{"formula": "one scandium atom on a free-standing graphene sheet with a single carbon vacancy", "case": "in its adsorbed configuration", "xc": "r2SCAN+rVV10", "remark": "the spin state depends on the k-mesh", "Hirshfeld moment of Sc [μB]": 0.00, "net spin moment [μB]": 0}